{"compound": "2×1-reconstructed diamond(001) surface, otherwise fully H-terminated", "system": "reaction NH2* → NH* + H* (decomposition of an adsorbed fragment; the group's H moves to a surface C atom that is bonded to its site) at the two atoms of one dimer (C-NH2 and bare C), 1.01 nm² slab cell", "method": "ωB97M-V//r²SCAN+rVV10 with a CCSD(T) cluster correction", "remark": "r2SCAN+rVV10 missed its lab check on barriers", "activation barrier relative to the start of the reaction pathway [eV]": 1.65, "energy barrier of the reverse step [eV]": 1.92}
{"compound": "wurtzite AlN", "space_group": "P63mc", "system": "S on N's site next to Zn on Al's site, charge +1, spin 1/2, about Cs symmetry, nucleus: S with 3 Al at 2.19 to 2.27 Å and 1 Zn at 2.23 Å, part of the defect, 3.22 Å from the atom with the most spin", "method": "HSE", "remark": "the isotropic part lacks core polarization", "isotropic component of the sulfur-33 hyperfine interaction [MHz]": 3.05, "³³S axial hyperfine coupling constant b (where A∥ = a + 2b) [MHz]": 5.55}